DFT results

* Tl2CuCl3F (space group Immm, No. 71): r2SCAN+U field gradient Vzz (F) 17.4 ×10²¹ V/m², field gradient's asymmetry (F) 0.14
* PuMnBe2H8 (space group P-31m, No. 162): r2SCAN meta-GGA field gradient Vzz (Mn) 2.91 ×10²¹ V/m², field gradient's asymmetry (Mn) 0.46, quadrupole coupling size (Mn) 23.2 MHz, highest NQR line (Mn) 6.70 MHz, field gradient Vzz (Be) 0.60 ×10²¹ V/m², field gradient's asymmetry (Be) 0.03
* TiAs2 (space group I4/mcm, No. 140): r2SCAN meta-GGA field gradient Vzz (Ti) 0.22 ×10²¹ V/m², field gradient's asymmetry (Ti) 0.00, quadrupole coupling size (Ti) 1.33 MHz, highest NQR line (Ti) 0.286 MHz, field gradient Vzz (As) 13.2 ×10²¹ V/m², field gradient's asymmetry (As) 0.38
* Ba2OsO5(OH) (space group Cm, No. 8): r2SCAN meta-GGA field gradient Vzz (Ba) 9.20 ×10²¹ V/m², field gradient's asymmetry (Ba) 0.60, quadrupole coupling size (Ba) 52.5 MHz, highest NQR line (Ba) 27.8 MHz, field gradient Vzz (H) 4.03 ×10²¹ V/m², field gradient's asymmetry (H) 0.02